DFT results

formula & system & functional & remark & max. Hirshfeld spin per atom (Si, q = +1) [μB] \\
\hline
O vacancy with 2 H atoms added near the interface between Si$_{4}$O$_{5}$N$_{2}$ and Si(001) & 0.3 angstroms inside the Si$_{4}$O$_{5}$N$_{2}$ (amorphous) from interface 1 & HSE & one site in one model; its depth differs with its charge & 0.54 \\